First-principles data

[HSE06@PBE] o-hafnium(IV) oxide(100) surface (Pca21), 5.2 Å film: EA = 2.73 eV; vs measured: HfO2 (phase not stated): electron affinity 2.7 eV